| Crystal | Symmetry | System | Method | Remark | Result |
|---|---|---|---|---|---|
| Mn_Mo+V_Te defect complex in free-standing 2H-MoTe₂ single layer | - | - | dielectric-dependent range-separated hybrid r²SCAN | the defect holds the carrier little better than the perfect sheet does; such values missed their lab check | E(2−/−) - E_VBM 1.95 eV; E_CBM - E(2−/−) -0.05 eV; charge-state transition energy E(-1/-2) on the absolute vacuum scale -3.45 eV |
| am-InGaZnO₄ | - | O atom (neighbours Ga at 1.95 Å (which has 4 O), Zn at 2.11 Å (4 O), Zn at 2.17 Å (5 O), In at 2.20 Å (5 O); 2.24 Å from the defect) at an O vacancy (charge +2; the missing O was bonded to 1 In, 1 Ga and 2 Zn; nearest metals Zn at 1.9 Å, Ga at 2.4 Å, Zn at 2.5 Å, In at 2.6 Å and Ga at 3.4 Å) | HSE06 ΔSCF on r²SCAN geometries | not checked against measurements; a learned potential made the glass; includes a lasting rearrangement of the glass; without the cell's charged background, about 0.2 eV higher per unit of positive charge | O 1s core-level binding energy shift relative to the O average in the defect-free film 0.67 eV |
| InF₃ bulk phase | R-3c | etch reaction InF3(s) + H(Me2amd)(g) → InF2(Me2amd)(g) + HF(g) (Me2amd = N,N'-dimethylacetamidinate) | r²SCAN+rVV10 | - | energy change of the overall reaction per etched atom 2.90 eV |
| Si(OH)F-Si bond cleavage on model Si(100) (edge of a Si10 cage, H caps, etching species: HF, solvent: water) | - | explicit solvation by 3 further H2O, 1 mol dm⁻³ etchant, by an associative mechanism | r²SCAN-D4/SMD//B3LYP-D4 | this method missed its lab check; the change with temperature is unreliable | log10 of the reaction rate per bond in 1/s from the Eyring equation at 80 °C with 1 M etchant 3.5 |
| gaseous GaMeBr2⁺ | - | doublet, cation of: dibromo(methyl)gallium | ωB97X-D3(BJ) | - | ZPE 1.037 eV; lowest normal-mode frequency (harmonic) 32 cm-1; largest harmonic wavenumber 3192 cm-1 |
| normal spinel Al₂MgO₄ | - | aluminum-site gallium (GaAl) | HSE06 | this charge state isn't settled | closest gallium–oxygen distance, charge state 0 1.97 Å; off-centre displacement of the Ga atom at charge 0 0.00 Å; closest gallium–oxygen distance, charge state -2 2.21 Å; off-centre displacement of the Ga atom at charge -2 0.31 Å |
| Dy2O3 | Ia-3 | interstitial Ta | r²SCAN with HSE06 band edges | a lower state may be missing; spin-orbit coupling matters here, and is left out; less sure for a partly filled d or f shell; the host's gap may be too narrow | E(+/2+) - E_VBM 4.20 eV; E_CBM - E(+/2+) 1.25 eV; E(0/+) - E_VBM 4.52 eV; E_CBM - E(0/+) 0.93 eV; E(−/0) - E_VBM 5.03 eV; E_CBM - E(−/0) 0.43 eV |
| monoclinic HfO2 | P21/c | S on O's site, threefold O site, neutral, S relaxed off the site, 1e20 defects/cm³ | PBEsol (partly with r²SCAN force constants) + T-matrix and Boltzmann transport | the same calculation in r2SCAN missed its lab check; the host's anharmonic force constants fit less well than usual | average rate of phonon scattering by defects at 1.5 THz 2.2 ns⁻¹; average rate of phonon scattering by defects at 2 THz 9.4 ns⁻¹; average rate of phonon scattering by defects at 3 THz 47 ns⁻¹; average rate of phonon scattering by defects at 4 THz 61 ns⁻¹; average rate of phonon scattering by defects at 6 THz 98 ns⁻¹; average rate of phonon scattering by defects at 8 THz 120 ns⁻¹ |
| aqueous half-reaction [Ru(NH2OH)(H2O)5]³⁺ + e⁻ ⇌ [Ru(NH2OH)(H2O)5]²⁺ | - | ligand, in any protonation state: hydroxylamine | PBE0-D3(BJ)/SMD//B3LYP-D4 with 12 explicit outer waters | the method's mean absolute error on like measurements is 0.19 V | standard electrode potential relative to the standard hydrogen electrode (SHE) 0.26 V |
| In-Ga-Zn oxide (amorphous, 1:3:2 metal atomic ratio) | - | O atom (bonded to 1 In, 2 Ga and 1 Zn; 3.43 Å from the defect) at interstitial H (charge +1; as a hydroxyl; nearest metals Ga at 2.4 Å, Ga at 2.5 Å, Ga at 2.5 Å, Ga at 2.7 Å and In at 3.2 Å) | HSE06 on r²SCAN geometries | such values missed their lab check; a learned potential made the glass; the sign means little, as η is near 1 | ¹⁷O quadrupole coupling C_Q (eQV_zz/h) -3.46 MHz |
| pair of neutral Ga and Rh atoms in vacuum | - | for the lowest-energy unrestricted determinant found | scalar-relativistic r²SCAN | - | excess of α over β electrons at an interatomic distance of 0.35 Å 2; excess of α over β electrons at an interatomic distance of 0.4 Å 2; excess of α over β electrons at an interatomic distance of 0.45 Å 2; excess of α over β electrons at an interatomic distance of 0.5 Å 0.00; excess of α over β electrons at an interatomic distance of 0.6 Å 0.00; excess of α over β electrons at an interatomic distance of 0.7 Å 0.00 |
| gas-phase ion-pair formation e⁻ + Mo(EtCp)2 → Mo(EtCp)⁺ (rearranged) + EtCp⁻ + e⁻ | - | - | ωB97M-V//ωB97X-D3(BJ) | not checked against measurements | thermochemical threshold at 0 K 9.38 eV |
| unsupported 6-cation-layer (010) slab cleaved from ferroelectric o-ZrO₂ (Pca21) | - | polar axis along c, under +3% biaxial strain, clean surfaces | r²SCAN+rVV10 | not checked against measurements; it may have no barrier to the lower form; only metastable; the k-mesh can miss a band edge | depth of the bulk conduction band minimum below the mean vacuum level of the two faces 3.61 eV |
| cyclic surface species [C(C(CH₂)(CH₃))CH(O)CHC(CH₂)CHCH] on Ru(0001) | - | - | rev-vdW-DF2 | this method missed its lab check | ΔEf (vs. CH₄(g), H₂O(g), H₂(g)) 7.09 eV |
| GaP | #216 | γ-line for a rigid shift of 1/6[112̄] on the (111) plane, slip between the narrowly spaced planes (glide set), biaxial in-plane strain of −2% | PBEsol on r²SCAN geometries | not checked against measurements | γ_usf with in-plane atomic positions held fixed and relaxation along the plane normal 1516 mJ/m²; generalised stacking fault energy at complete slip, with relaxation restricted to the normal direction 21.9 mJ/m² |
| diamond cubic Si | Fd-3m | As on Si's site next to interstitial C, charge +1, atom: Si with 1 C at 1.78 Å, 2 Si at 2.32 to 2.45 Å and 1 As at 2.40 Å, 1.8 Å from the defect | PBEsol ΔSCF on r²SCAN geometries | such values missed their lab check; one k-point can split like atoms by about 0.3 eV; the frozen core may make Si's shifts 10 to 20% too large | change in silicon 2p binding energy from its perfect-crystal value 0.81 eV |
| N at the Σ3 (111)[1-10] symmetric tilt grain boundary in fcc Ir | - | one solute atom per 0.77 nm² | r2SCAN | not checked against measurements | free-surface segregation energy of an interstitial solute in bulk iridium (Ir), solute at its post-cleavage position without relocation (negative if favourable) -2.95 eV |
| thorium at the coincidence-lattice interface of iridium (111) with the nitrogen-terminated (111) face of TiN | - | Ir-site substitutional solute 0.8 Å off the interface plane, 1 solute per 1.02 nm², 16:13 surface-cell ratio, 13.9° in-plane rotation, TiN under 0.8% and 0.8% strain | r2SCAN | not checked against measurements; an idealized interface, with no sites tried inside the TiN; the solute relaxes over 1 Å off that site | segregation energy ΔE_seg from a bulk Ir substitutional site (negative if bound) -5.36 eV |
| TiO₂ in the rutile structure with Al on 2 of the Ti sites and 1 O site left vacant in 8 formula units | - | (110) epilayer, +1% biaxial strain, most stable atomic arrangement identified, sp. gr. Cm, ideal rutile crystal axes chosen so that a ≤ b | PBEsol on r²SCAN+rVV10 geometries | not checked against measurements | average aluminum Born charge along a 3.46 e; mean Born effective charge Z*bb of Al 3.46 e; average c-axis Born charge of aluminum 3.53 e; average titanium Born charge along a 5.24 e; mean Born effective charge Z*bb of Ti 5.24 e; average c-axis Born charge of titanium 6.39 e |
| Ir(CH₂CHCH₂)(CO)₃ adsorbate on the Al/Ir-terminated IrAl(110) facet | - | - | r²SCAN+rVV10//rev-vdW-DF2 | the same calculation in rev-vdW-DF2 missed its lab check; some starts fell apart, so it may be short-lived | adsorption energy E_ads (negative = bound) -4.06 eV; formation energy referenced to solid Ir and gas-phase CH₄, H₂O and H₂ 6.83 eV |
| Mo₃Si | #223 | molybdenum-site nickel (NiMo) | PBEsol | not checked against measurements | relative formation energy of Ni (most stable site = 0) under extreme Mo-rich conditions, at which a native defect forms at no energy cost 2.54 eV; relative formation energy of Ni (most stable site = 0) under extreme Si-rich conditions, at which a native defect forms at no energy cost 0.00 eV; relative formation energy of Ni (most stable site = 0) at chemical potentials midway between the two limits 0.68 eV |
| In-Ga-Zn oxide (amorphous, 1:2:1 metal atomic ratio) | - | Zn atom (bonded to 4 O; to 5 O without the defect; 2.43 Å from the defect) at interstitial H (charge +1; as a hydroxyl; nearest metals Zn at 2.4 Å, In at 2.6 Å, In at 2.6 Å, Ga at 2.9 Å and Ga at 3.0 Å) | HSE06 on r²SCAN geometries | such values missed their lab check; a learned potential made the glass | ⁶⁷Zn NMR quadrupolar coupling parameter C_Q 36.3 MHz |
| a-TiO₂ (4.1 OH/nm²) | - | full inhibitor layer of acetic acid (bound by AcOH + OH* → C2H3O2* + H2O), 1.46 nm² supercell, coverage of 4.1 molecules/nm² | optB88-vdW//r²SCAN+rVV10 | r2SCAN+rVV10 missed its lab check on layers' densities and losses; one patch of a glass that a learned potential made | average ΔE of reaction per molecule -0.28 eV; reaction energy for refilling the vacancy left by the most weakly bound molecule -0.27 eV |
| reaction NbF₃Cl₂⁺(g) → NbF₂Cl₂⁺(g) + F(g) | - | - | ωB97M-V//ωB97X-D3(BJ) | not checked against measurements | D(0 K) 2.02 eV |
| rutile GeO2 | P42/mnm | vacancy of Ge, charge -2, spin 1, about Ci symmetry, nucleus: Ge with 6 O at 1.74 to 1.96 Å, 1.9 Å from the atom with the most spin, mean of 2 alike | HSE06 | - | ⁷³Ge NQCC (eQV_zz/h) 35.8 MHz; EFG asymmetry parameter η 0.30; net spin within the atom's Voronoi cell -0.007 electrons; integrated s spin density inside the atomic PAW sphere -0.004 electrons; p-orbital spin population in the atom's PAW sphere -0.008 electrons; d-orbital spin population in the atom's PAW sphere -0.001 electrons |
| gaseous SiMe3(NiPr2) | - | name: (diisopropylamino)trimethylsilane | binary-encounter-Bethe (BEB) theory on Hartree-Fock orbitals with an ωB97M-V threshold | not checked against measurements | Maxwellian electron-impact ionization rate coefficient at Te = 2 eV 7.1e-16 m³/s; Maxwellian electron-impact ionization rate coefficient at Te = 3 eV 5.3e-15 m³/s; Maxwellian electron-impact ionization rate coefficient at Te = 5 eV 3.5e-14 m³/s; Maxwellian electron-impact ionization rate coefficient at Te = 10 eV 1.9e-13 m³/s |
| β-phase ZrF₄(100) | - | reaction Zr* + 4 F* + 2 Sn(acac)2(g) → Zr vacancy + ZrF2(acac)2(g) + 2 SnF(acac)(g) at a top Zr atom (originally bonded to 6 F), in-plane supercell area: 1.54 nm2 | ωB97M-V//r²SCAN+rVV10 | r2SCAN+rVV10 missed its lab check on which materials etch | energy change of the overall reaction per etched atom 2.59 eV |
| AlN | #186 | decohesion between adjacent (011̄2) planes, wurtzite structure, a corrugated cut whose sides interlock by 0.61 Å, with N outermost on both sides | PBEsol on rescaled r²SCAN geometries | not checked against measurements; this cut was chosen for its relaxed work, and a flat one may break fewer bonds | ideal cleavage strength (rigid separation, estimated at the opening where the r2SCAN stress peaks) 57.3 GPa |
| Si-Si oxidation in the SiH(OH)₂-SiH₃ silicon cluster model by H₂O₂(aq) | - | stepwise oxidative pathway, 1 M etchant, 3 added explicit waters | ωB97M-V/SMD//B3LYP-D4 | this method missed its lab check | Gibbs free energy barrier at 25 °C (largest rise from the reactants or any preceding minimum) 98.7 kJ/mol; log10 of the reaction rate per bond in 1/s from the Eyring equation at 25 °C with 1 M etchant -4.5; per-bond log_10(k_TST/L mol⁻¹ s⁻¹) at 25 °C in the dilute limit -4.5 |
| Ca and Zr co-doped wurtzite AlN (16.7% and 16.7% of cation sites, respectively) | - | film orientation (0001), +3% biaxial strain, Al₃₂Ca₈Zr₈N₄₈ simulation cell, one quasi-random structure | HSE06 on r²SCAN+rVV10 geometries | this method missed its lab check | theoretical bandgap energy (counting any defect levels) 2.53 eV |
| AlMe2(OiPr) adsorbed on amorphous SiO2 with 4.1 OH per nm² | - | coverage 0.69 per nm², reacted: split into AlC4H10O (on O) and CH3 (on Si), 1 Al-C bond opened | ωB97M-V//r²SCAN+rVV10 | the same calculation in r2SCAN+rVV10 missed its lab check; one small patch, and a learned potential made the glass; counts from the monomer, though the vapour can be largely dimers; the surface is metastable, as it has a lower form; other products may be lower | E_ads for reactive adsorption from the gas phase (negative if exothermic) -2.26 eV |
| bare NiAl(110) | - | C atom (bonded to H and 2 C, and to Ni of the surface; one of 4 alike) of intact adsorbed CpH, coverage 1.08 per nm² | PBEsol ΔSCF on r²SCAN+rVV10 geometries | its lab check passed, but had no case like this | binding energy of the C 1s photoemission line (zero at the Fermi level, calibrated using one measured line) 284.35 eV |